crystal, case, theory, remark, result
dissociation of adsorbed MoBr4 into adsorbed MoBr3 and Br on Br-precovered Mo(110) (5.3 Br atoms per nm²), cell cross-section 1.12 nm^2, rev-vdW-DF2, "this method missed its lab check on clean surfaces' barriers; the layer rearranges into a higher form than its reference, and a lower one may exist; the barrier may be too high, as the path starts above the reactants' lowest state; no saddle, and the path may rise further", proposed-path peak energy vs. separately adsorbed products 1.12 eV
dissociation of adsorbed O3 into adsorbed O2 and O on O-precovered Ru(0001) (9.8 O atoms per nm²), cell cross-section 1.02 nm^2, RPBE//rev-vdW-DF2, no saddle was found on the path, "proposed-path peak energy vs. separately adsorbed products 2.01 eV; apparent barrier along the proposed path, referenced to the gas-phase reactant -1.53 eV"
dissociation of Ni(CO)4* into Ni(CO)3* and CO* on the Ni/Si-terminated NiSi(111) surface precovered with 5.2 Si atoms per nm², cell cross-section 1.16 nm^2, r²SCAN+rVV10//rev-vdW-DF2, "the same calculation in rev-vdW-DF2 missed its lab check on clean surfaces' barriers; the barrier may be far too high, as the top wasn't joined to the reactant; no saddle, as the path falls straight to the products", "proposed-path peak energy vs. separately adsorbed products 1.35 eV; apparent barrier along the proposed path, referenced to the gas-phase reactant -0.35 eV"
dissociation of adsorbed O3 into adsorbed O2 and O on O-precovered Ir(111) (5.8 O atoms per nm²), cell cross-section 1.03 nm^2, rev-vdW-DF2, this method missed its lab check on clean surfaces' barriers; no saddle was found on the path, "proposed-path peak energy vs. separately adsorbed products 1.77 eV; apparent barrier along the proposed path, referenced to the gas-phase reactant -2.46 eV"